{"compound": "TiTaN2", "space_group": "I41/amd, No. 141", "system": "Be_i migration, an ordered alloy", "method": "PBEsol on r2SCAN geometries", "remark": "not checked against measurements", "E_m along [100] [eV]": 1.70, "migration barrier in all three dimensions [eV]": 1.84, "highest saddle-point energy along the Be diffusion path relative to bulk Be [eV]": 5.68}
{"compound": "O abstraction from HCOOH* forming CHOH* and O* on Ru(10-15) functionalized with 1.8 acac per nm²", "system": "1.69 nm² cell, acac: acetylacetonate", "method": "harmonic transition-state theory on rev-vdW-DF2", "remark": "this method missed its lab check on clean surfaces' barriers; the barrier may be far too high, as the path may not begin at the reactant's lowest pose; the barrier may be too low, as DFT didn't follow the whole path", "log10 k_fwd (s⁻¹) at 200 °C": 4.3, "log10 k_fwd (s⁻¹) at 300 °C": 5.7, "log10 k_fwd (s⁻¹) at 400 °C": 6.8, "log10 of the reverse reaction rate per site in s⁻¹ at unit coverages and 300 °C": -0.7}
{"compound": "α-Al2O3", "space_group": "R-3c", "system": "N on O's site next to Si on Al's site, charge -1, spin 1/2, about C1 symmetry, nucleus: O with 3 Al at 1.78 to 1.90 Å, 2.36 Å from the atom with the most spin", "method": "HSE06", "remark": "this charge is never the stable one", "integrated p spin density inside the atomic PAW sphere [electrons]": 0.042}
{"compound": "Ti-substituted 4H-SiC (P63mc, 2.78% of Si atoms replaced, dopant density 1.3×10²¹ cm⁻³)", "system": "periodic array of neutral dopants, site beside 4 C (quasi-cubic), at the undoped r2SCAN lattice, a competing form, moved to the site beside 4 C (hexagonal), site symmetry 3m", "method": "r2SCAN", "remark": "not checked against measurements", "energy referenced to the most stable defect geometry with local symmetry 3m [eV]": 0.11, "⟨d_NN⟩ around Ti [Å]": 1.996, "shortest Ti nearest-neighbor distance [Å]": 1.995, "largest distance from Ti to a nearest neighbor [Å]": 1.997, "displacement of the Ti atom from its ideal lattice site [Å]": 0.01}
{"compound": "baddeleyite-type HfO2", "system": "interstitial N complexed with a Ti-on-Hf substitution, net spin 0 μB at charge +1 and 1 μB at charge 0, in a metastable form at charge +1", "method": "DD-r2SCAN", "remark": "a lower electronic state was found; one charge is never the lowest (negative U); the host also self-traps holes; such values missed their lab check", "vertical PL energy, valence band hole captured by the defect at q = 0 [eV]": 0.73, "vertical absorption energy for exciting a valence band electron to the defect at charge +1 [eV]": 3.37}
{"compound": "bixbyite In2O3", "space_group": "Ia-3", "system": "Y on In's site, on the 24d site with 6 O neighbours at a mean 2.19 Å", "method": "HSE06", "shortest Y–O bond length, q = 0 [Å]": 2.19, "off-center displacement of Y (charge state 0) [Å]": 0.01}
{"compound": "clean Ge(100)-p(2×2) with buckled dimers", "system": "band of the antisymmetric C-H stretch of CH3 bonded to N (the lower in wavenumber of 2 such; one mode per cell) at the reacting site after the step Hf(NEtMe)4 → Hf(NEtMe)3* + NEtMe*, 1.3 nm² cell", "method": "PBEsol", "remark": "not checked against measurements; another conformer than in r2SCAN+rVV10; the product may have lower forms; rough, from few k-points", "sum of the two in-plane components of the infrared intensity per cell [km/mol]": 43}
{"compound": "zinc-blende CdTe", "space_group": "F-43m", "system": "Ta on Cd's site", "method": "HSE06", "shortest Ta–Te bond length, q = +3 [Å]": 2.60, "off-center displacement of Ta (charge state +3) [Å]": 0.05, "shortest Ta–Te bond length, q = +2 [Å]": 2.68, "off-center displacement of Ta (charge state +2) [Å]": 0.04}
{"compound": "Si(001)-(2×1):H surface (termination intact outside the sites involved)", "system": "band of the Ge-H stretch of GeH bonded to Cl and two Si (one mode per cell) at the reacting site before the step Cl* + H* → HCl(g) (with one atom from each of two neighbouring top atoms that aren't dimerised (GeH-Cl and GeH-H); each site atom also has an outer H), 2.4 nm² cell", "method": "PBEsol", "remark": "not checked against measurements", "infrared intensity I_⊥ (per cell, field perpendicular to the surface plane) [km/mol]": 0.2}
{"compound": "bare Mo(110) surface", "system": "one impact of a neutral 50 eV Ar atom, incident along the normal, on a line that passes 1.56 Å from Mo at the top and 1.68 Å from Mo at the top, slab at 0 K, depths below the host's highest atom, negative above it", "method": "r2SCAN molecular dynamics", "remark": "one trajectory, not a mean", "depth of the incident particle at 27.9 fs [Å]": -0.05, "depth of the incident particle at 34.2 fs [Å]": 0.58, "depth of the incident particle at 38.5 fs [Å]": 0.86, "depth of the incident particle at 48.8 fs [Å]": 0.65, "depth of the incident particle at 75.6 fs [Å]": -0.58, "depth of the incident particle at 111.1 fs [Å]": -2.52}
{"compound": "Al–ligand bond scission in Al(N(CH3)2)Cl* yielding AlCl* and N(CH3)2* on the Al/Ru-terminated (110) surface of RuAl", "method": "r2SCAN+rVV10//rev-vdW-DF2", "remark": "this method puts whole depositions too far uphill; the slab's lower magnetic state isn't used", "surface reaction energy ΔE, each adsorbate in its own cell [eV]": 0.29}
{"compound": "rutile (TiO2)", "system": "Cu-on-Ti substitution, net spin 4 μB at charge +1 and 3 μB at charge 0", "method": "DD-r2SCAN + one-dimensional multiphonon theory with HSE06 coupling", "remark": "the same atoms are lower as another defect; depends on the cell's size; the host also self-traps holes; from an extrapolated curve; such values missed their lab check badly, and real capture can be far faster", "direct multiphonon hole capture cross-section at room temperature, charge state 0 [cm²]": 9.5e-16}
{"compound": "P substituting for Mo at the coincidence interface of tetragonal MoSi2(110) with O-terminated α-quartz SiO2(0001)", "system": "substituting for Mo 1.3 Å from the interface plane, one solute atom per 1.59 nm², matched at 9:7 surface cells, rotated by 19°, SiO2 strained by 4.4% and 4%", "method": "r2SCAN", "remark": "not checked against measurements; an idealized interface, with no sites tried inside the SiO2; the partner has distorted", "E_seg relative to a substitutional site in bulk MoSi2 (negative if bound) [eV]": -6.69}
{"compound": "hydroxyl-terminated wurtzite ZnO(0001) with bridging OH at a surface density of 5.6 nm⁻²", "system": "reacted SiH4 (split into SiH3 (on O) and H (on Zn)), coverage 0.92 per nm²", "method": "r2SCAN on r2SCAN+rVV10 geometries", "remark": "the slab has an unscreened polarization field; other products may be lower", "adsorbate-induced vacuum level shift relative to the adsorbate-free surface [eV]": 1.75}
{"compound": "HfSiO4", "space_group": "I41/amd, No. 141", "system": "O-site vacancy complexed with a B-on-Si substitution, charge +2, spin 1/2, about Cs symmetry, nucleus: Si with 4 O at 1.62 to 1.63 Å, 3.34 Å from the atom with the most spin, mean of 2 alike", "method": "r2SCAN on HSE06 geometries", "atomic spin population (Voronoi partitioning) [electrons]": -0.002}
{"compound": "reaction cyclo[C(CH)CCHCHCH]* → cyclo[CCCHCHCH]* + CH* on Si-terminated ZrSi2(021) (axes c < a < b)", "method": "rev-vdW-DF2", "remark": "this method missed its lab check; a much lower path may exist", "reaction barrier measured from the adsorbed reactant [eV]": 1.98}
{"compound": "4H-SiC", "system": "P-on-Si substitution complexed with a P-on-C substitution, 4H polytype, charge +1, spin 1/2, on the hexagonal site of C and the quasi-cubic site of Si, about Cs symmetry, nucleus: P with 3 C at 1.79 to 1.80 Å and 1 P at 2.20 Å, part of the defect and with the most spin", "method": "DD-PBE0 on HSE06 geometries", "remark": "this charge is never the stable one", "atomic spin population (Voronoi partitioning) [electrons]": 0.254}
{"compound": "AlN", "system": "Zr-on-Al substitution complexed with a Ge-on-Al substitution, charge 0, atom: Zr with 4 N at 2.01 to 2.14 Å, part of the defect", "method": "HSE06 ΔSCF on r2SCAN geometries", "remark": "such values missed their lab check, which had only other elements", "Zr 3d BE shift referenced to the zirconium-on-aluminum defect with charge +1 [eV]": -1.04}
{"compound": "(001)-oriented polar orthorhombic HfO2 (space group Pca2_1) between short-circuited oxygen-terminated IrO2(100) electrodes", "system": "8 cation planes thick, rutile IrO2 strained to fit the film, abrupt single-domain model, polarization counted from cubic fluorite, polarized from bottom to top, with one O moved from the film's outermost layer into the electrode at the top interface, one per 79 Å², neutral cell", "method": "PBEsol on r2SCAN+rVV10 geometries", "remark": "the same calculation in r2SCAN+rVV10 missed its lab check; the electrode is strained by up to 5.1%; the film became distorted at an interface", "energy cost of moving the O atom from the film into the electrode [eV]": 5.82}
{"compound": "amorphous InZnO_x (In/Zn = 1/1)", "system": "O atom (bonded to 2 In and 2 Zn; 2.70 Å from the defect) (the higher in coupling of 2 such) at an O vacancy with one H 4.6 Å away (charge -1; as H on metal; the missing O was bonded to 3 In and 1 Zn; the metals nearest to the vacant site are In at 1.7 Å, In at 2.3 Å, In at 2.5 Å, In at 2.5 Å and Zn at 3.5 Å)", "method": "HSE06 on r2SCAN geometries", "remark": "such values missed their lab check; a learned potential made the glass; it may ionize in a larger cell; metals trap two of the electrons, and in HSE06 such forms are almost never as stable as charge +1", "nuclear quadrupole coupling constant C_Q of ¹⁷O [MHz]": -1.85}
{"compound": "the gas-phase ligand exchange Rh(hfac)(CO)2 + Si2H6 → RhH(CO)2 + CF3C(O)CHC(CF3)OSiH2SiH3", "system": "hfac: hexafluoroacetylacetonate", "method": "ωB97M-V//ωB97X-D3(BJ)", "remark": "not checked against measurements", "TS enthalpy at 298 K relative to separated reactants (singlet pathway, step 1 of 2) [kJ mol⁻¹]": 50.2}
{"compound": "Nb–O bond cleavage in NbO(OH)2-ONbO(OH)2 (a cluster model of Nb2O5) by H2O2 in aqueous solution with the reagent's O–O bond left intact", "system": "3 further explicit waters, etchant at 1 mol/L, a path on which the metal first binds the new group", "method": "PBE0-D3(BJ)/SMD//B3LYP-D4", "remark": "this method missed its lab check; no saddle was found, so a constrained structure stands in for it; includes the metal's uptake of water; the metal may hold too few waters; forms with a further bridge, which can be much lower, were left out", "fourth transition-state free energy with respect to infinitely separated reactants (niobium–oxygen bond cleavage, 25 °C) [kJ mol⁻¹]": 1.2}
{"compound": "F_N in the TiN(001)/a-HfO2/TiN(001) stack", "system": "in the electrode's outer plane at interface 1, at a site bonded to 5 Ti, 8.6×10¹³ per cm²", "method": "r2SCAN", "remark": "one site in one model", "d(F–Ti), shortest bond of the F atom [Å]": 2.230, "Bader charge of the F atom [e]": -0.87}
{"compound": "IrSi", "space_group": "Pnma, No. 62", "system": "dissolved Au, rich limits set by the pure elements or spontaneous vacancies, ignoring other compounds", "method": "PBEsol on r2SCAN geometries", "remark": "the same calculation in r2SCAN missed its lab check; this route is in doubt", "equilibrium E_a for Ir-vacancy-assisted diffusion from the ground-state site, Ir-rich [eV]": 4.96, "Si-rich equilibrium activation enthalpy of diffusion via V_Ir, with its most stable site as the zero of energy [eV]": 3.51}